First-principles data

gaseous GaMe2(NMe2), name: (dimethylamido)dimethylgallium
functional: G0W0@ωB97X-D3(BJ)//ωB97X-D3(BJ)
vertical ionization energy from occupied level 1 (counted from the HOMO, degenerate levels as one): 8.2 eV

GaN(0001) with 75% OH and 25% H2O on the top-layer Ga sites, surface O atom (bonded to 2 H and Ga; donating 2 H bonds to O; level with the adsorbate-free surface's top heavy atom; one of 2 alike) beside reacted MoF6 (turned into F6MoO (with O from the slab, on Ga)), coverage 0.95 per nm²
functional: PBEsol ΔSCF on r2SCAN+rVV10 geometries
remark: its lab check passed, but had no case like this; the slab has an unscreened polarization field; the surface is metastable, as it has a lower form; the slab's own field lowers the top's lines by roughly 0.2 eV against the substrate's; other products may be lower
binding energy E_b of the oxygen 1s level with respect to the vacuum level of the surface without adsorbates (calibrated to one measured line): 537.69 eV

siloxane-bridged (0001) surface of α-quartz SiO2, initially bare, after substitution of 2 Cl for each of 2.8 O atoms per nm², removal of one surface atom as SiCl4(g), 1.44 nm² cell
functional: r2SCAN+rVV10
remark: not checked against measurements; a rebuilt layer, which a real surface needn't reach; an upper bound
lowest-energy removal cost among the sites examined, any ligands taken off the surface: 9.17 eV

aqueous conversion of [Co(H3SiO4)(OH)(H2O)4]⁺ (octahedral, singlet, ligand bound by 1 O, protonated at O ×3) to [Co(H3SiO4)(OH)(H2O)3]⁺ (trigonal bipyramidal, quintet, ligand bound by 1 O, protonated at O ×3), balanced by liquid water; ligand, in any protonation state: silicate
functional: r2SCAN-D4/SMD//B3LYP-D4 with no outer waters
remark: not checked against measurements
ΔG° at 25 °C: 6.1 kJ/mol

hydroxylated monoclinic HfO2(-111), with 2.3 terminal OH and 2.3 bridging OH per nm², ordered monolayer of the silanetriol C12H28O3Si (O-H* + R-Si(OH)3 → O-Si(OH)2R* + H2O, R = dodecyl)
functional: rev-vdW-DF2
remark: this kind of calculation missed its lab check; the silanes aren't cross-linked; at one density or more, protons moved, so the layer isn't quite the equation's product; at one density or more, includes a rearrangement of the surface
preferred areal density based on per-molecule energy (2.29 versus 4.58): 2.29 molecules/nm²

substitutional Ag at the Ir site of the Σ5 (310)[001] symmetric tilt grain boundary in CsCl-type IrAl, substituting on the most compressed Ir site, one solute atom per 0.85 nm²
functional: DFT-r2SCAN
remark: not checked against measurements
energy change on moving the solute from a substitutional site in bulk IrAl to the segregation site: 0.00 eV

In-Ga-O in the amorphous phase (In:Ga at. ratio 2:1), O atom (bonded to 4 In; 2.32 Å from the defect) at interstitial H (charge +1; as a hydroxyl; nearest metals In at 2.3 Å, In at 2.5 Å, In at 2.8 Å, In at 2.8 Å and In at 2.8 Å)
functional: HSE06 on r2SCAN geometries
remark: such values missed their lab check; a learned potential made the glass
¹⁷O quadrupolar coupling constant C_Q: -2.60 MHz

H loss from adsorbed Ni(CH2CHCH2)2 to give Ni(CH2CHCH2)(CH2CHCH)* and H* on Al/Ni-terminated NiAl(110) with 12.8 atoms/nm² of predeposited Al, 0.94 nm² cell
functional: optB88-vdW//rev-vdW-DF2
remark: the same calculation in rev-vdW-DF2 missed its lab check on clean surfaces' barriers; the surface itself rearranges
barrier height from the adsorbed reactant to the transition state: 1.01 eV
apparent activation barrier, referenced to the gas-phase reactant: -1.08 eV